Formula, Symmetry, Case, Theory, Remark, Result
diamond (Fd-3m) with N on 1.56% of the C sites (2.8×10²¹ cm⁻³), -, "periodic array of neutral dopants, at the undoped r2SCAN lattice, site symmetry 3m, no spin-orbit coupling", DFT-r2SCAN, not checked against measurements; other states lie between the host-like edges, theoretical Δ(EC − EV) on doping for the host-like band edges -0.056 eV
gaseous Si(NMe2)3(SH), -, -, PBE0-D3(BJ), -, molecular dipole moment 1.84 D; HOMO level -6.22 eV; theoretical E_gap (HOMO-LUMO) 5.92 eV; zero-point vibrational correction 680.5 kJ/mol; S⦵(298 K) 535 J/(mol K); ω of the strongest IR band (harmonic) 2984 1/cm
amorphous SiO2 network averaging 1/6 OH group per Si atom (model stoichiometry Si36O75H6), -, "reaction Si-OH + H2O → Si-OH + H2O of one molecule with one Si-OH bond, lowest among the bonds of this kind examined", rev-vdW-DF2 on r²SCAN+rVV10 geometries, "barely checked against measurements; the glass is a bond-switching model; probably about 0.2 eV too low, to judge by coupled cluster on molecules", TS energy (relative to the isolated molecule and bare glass) 0.62 eV
pair of neutral Ca and Mn atoms in vacuum, -, minimum-energy electronic state among those found, scalar-relativistic r²SCAN, -, energy gap between the two lowest electronic configurations found at 2 Å 0.60 eV; energy gap between the two lowest electronic configurations found at 2.2 Å 0.35 eV; energy gap between the two lowest electronic configurations found at 2.4 Å 0.11 eV; energy gap between the two lowest electronic configurations found at 2.6 Å 0.38 eV; energy gap between the two lowest electronic configurations found at 2.8 Å 0.35 eV
"H2Se adsorbed on bare NiSi(010), in the setting Pnma, whose b is the shortest axis", -, "coverage 0.89 per nm², intact", r²SCAN+rVV10, "the thin slab distorts; the surface is metastable, as it has a lower form; at best metastable, as a reacted form is lower in r2SCAN+rVV10", shortest bond length between an Se atom of the adsorbate and an Ni atom of the surface 2.42 Å; largest change in d(Se–H) from the free to the adsorbed molecule 0.021 Å
pyridine adsorbed on amorphous HfO2 with 6.7 OH per nm², -, "molecular adsorption, coverage 0.84 nm⁻²", RPBE-D3//r²SCAN+rVV10, "not checked against measurements; one small patch, and a learned potential made the glass", adsorption energy (negative if bound) -1.26 eV
4H-SiC, -, "Co on the C site (Co_C), polytype 4H, site C(k), defect charge -1, Co relaxed off-site (akin to interstitial + adjacent vacancy), defect density 1e20 cm^-3, scattering by free carriers excluded, direction-averaged", PBEsol (partly with r²SCAN force constants) + T-matrix and Boltzmann transport, "the same calculation in r2SCAN missed its lab check on dopants that give free carriers; the defect's scattering is probably a little low; from a small supercell, whose images affect the defect strongly", LTC at 300 K with a 20 nm boundary MFP 20.6 W m-1 K-1; LTC at 300 K with a 100 nm boundary MFP 37.1 W m-1 K-1; LTC at 300 K with a 1000 nm boundary MFP 59.4 W m-1 K-1
amorphous InGaZnO_x (In/Ga/Zn molar ratio 1/3/6), -, "Ga atom (neighbours O at 1.83, 1.86, 1.88 and 1.90 Å; nearest metal Zn at 2.94 Å; 4.5 Å from the defect) at an O vacancy (charge +1; the missing O was bonded to 4 Zn; nearest metals Zn at 1.9 Å, Zn at 2.0 Å, Zn at 2.8 Å, Zn at 2.9 Å and Zn at 3.2 Å)", LAK on r²SCAN geometries, a learned potential made the glass; this form is never the stable one in HSE06, atomic s spin population ρs in the PAW sphere 0.002 electrons; on-site p spin magnetisation within the PAW radius 0.001 electrons; d-projected spin population within the atomic PAW sphere 0.001 electrons
HfO2 (polar orthorhombic Pca2₁) doped with Al on 6.25% of the cation sublattice and charge-balanced by vacancies on 1.56% of O sites, -, "stress-free, Hf30Al2O63 SQS supercell, one configuration", DFT-HSE06, not checked against measurements, Hill-averaged bulk modulus 197 GPa; modulus of rigidity (Hill average) 95 GPa
amorphous InGaZnO_x (In/Ga/Zn molar ratio 4/2/3), -, "O atom (bonded to 1 In, 1 Ga and 2 Zn at 1.91 to 2.25 Å), quenched structure 6, no defects", HSE06 on r²SCAN geometries, such values missed their lab check; a learned potential made the glass, ¹⁷O NMR quadrupolar coupling parameter C_Q -2.67 MHz
"supported Rh_4 cluster on bare θ-TaN(0001), Ta-terminated", -, "putative global minimum, unreacted with the surface", DFT-PBEsol, "the same calculation in r2SCAN+rVV10 missed its lab check; a larger cell may hold a lower, longer shape", "binding energy per atom relative to isolated adatoms (positive = bound) -0.03 eV; ΔE for detaching one adatom to infinite separation on the surface -0.06 eV; energy per atom above the bulk-metal reference -0.83 eV; E_bind per atom, free-atom reference (positive = stable) 7.50 eV; reaction energy for dissociation into adsorbed fragments of 2 and 2 atoms 0.09 eV"
ZnS, "F-43m, No. 216", "(110) antiphase boundary, with in-plane displacement from the ideal configuration, p-type, carrier density 10×10²⁰ cm⁻³", DFT-r2SCAN, -, "excess volume per unit fault area, ΔV/A 0.118 Å"